Simulation summary

According to G0W0@r2SCAN, YMg$_{2}$ (I4/mmm) has a hot-electron lifetime at 2 eV (G0W0) of 3.9 fs, a mean free path for inelastic scattering of 2 eV electrons at the G0W0 level of 2.2 nm, a mean free path for inelastic scattering of 5 eV electrons at the G0W0 level of 0.8 nm, a τ$_{h}$ at 2 eV (G₀W₀) of 2.8 fs and a hole λ$_{inel}$ (2 eV, G₀W₀) of 1.7 nm. According to r2SCAN+DMFT at 600 K with J = 0.9 eV, vanadium dioxide (Pbcn) (j: 0.9, double counting: following, bands: r2scan, kelvin: 600) has a sensitivity of the electrical resistivity to a factor-of-ten decrease in the assumed scattering rate of 11 % and an electronic contribution to the thermal conductivity of the paramagnetic phase at 600 K (DMFT) of 2.8 W/mK. At the r2SCAN level, Gd2BiO2 (I4/mmm) shows an elastic shear modulus of 36 GPa and an E of 92 GPa. According to r2SCAN, LiBe2BO4 (I-42m) has a bulk elastic modulus of 206 GPa.